crystal, symmetry, case, functional, remark, result
Li₃WO₃F₃, "R3, #146", -, GGA-PBEsol, -, shear modulus (Hill average) 35.22 GPa; Young's modulus (Hill average) 89.44 GPa; elastic constant C11 120.3 GPa; elastic constant C12 41.55 GPa; elastic constant C13 33.07 GPa; elastic constant C33 126.8 GPa
Ruddlesden-Popper Sr₃Fe₂O₆, -, -, GGA-PBEsol, not the ground state, density of states within about 0.4 eV of the Fermi level 0.417 states/eV per atom; spin polarisation near the Fermi level -62.21 %; largest spin moment on one atom 3.182 μB
Sr₆ZrO₈, "Fm3̄m, #225", "phosphorus-on-oxygen substitution (P(O)) (6-fold site), P doping level: 12.5%", MVS, -, net spin moment of the cell 0.997 μB; largest spin moment on one atom 0.324 μB
CaPdSeO₆, "P312, #149", -, MACE-MPA-0 (machine-learned potential), without LO-TO splitting, highest zone-center phonon frequency 617 cm⁻¹
Gd3CuSnS7, P63, -, GGA-PBEsol, -, calculated widest gap near the Fermi level 1.081 eV; calculated gap between filled and empty levels 1.081 eV
LaScCu4, P6/mmm, "(10-10) surface, 7.3 Å film", HISS, -, calculated band gap 0.00 eV
Ru₃Ir₂NiAl₂, -, "(110)-cut slab, film thickness ~8 Å, plane indexed on the ordered lattice, Ga replacing the outermost Al atoms", vdW-DF-cx, -, density of states within about 0.2 eV of the Fermi level 1.039 states/eV per atom
4M-yttrium selenide fluoride, -, -, HSE, -, calculated widest gap near the Fermi level 3.054 eV; calculated gap between filled and empty levels 3.054 eV
NbPt2, Immm, "Cd substituting for Pt, 1 in 18", r²SCAN, -, lattice constant a 2.820 Å; lattice constant b 3.986 Å; lattice constant c 8.523 Å; mean distance from the doped site to its 12 nearest neighbours 2.859 Å; change in volume per atom 0.933 %
IrZn2Ge, P63/mmc, "(0001) surface, 16.4 Å film", HISS, -, calculated band gap 0.00 eV
LuPtAs, P63/mmc, "Al substituting for Pt, 1 in 12", r2SCAN+rVV10, -, substitution energy 1.14 eV
Sc₃S₄, "Cmmm, #65", -, GGA-PBEsol, -, formation energy -2.02 eV per atom
ZrIr₆Al₅, "Cmmm, #65", "(010) facet, d_slab = 6.3 Å", GGA-PBEsol, -, surface energy 2.49 J/m²
La₂LuScO₆, "P3m1, #156", -, GGA-PBEsol, without LO-TO splitting, highest zone-center phonon frequency 635 cm⁻¹
LaPtSbO₆, "P312, #149", "(112̄0) facet, d_slab = 5.3 Å", r²SCAN, -, electron affinity 5.16 eV
Ti₂Mo₄Si₅, "C2/c, #15", -, GGA-PBEsol, doubtful: it relaxed to a cell whose proportions differ from the given one's by over 8%, density of states within about 0.4 eV of the Fermi level 0.635 states/eV per atom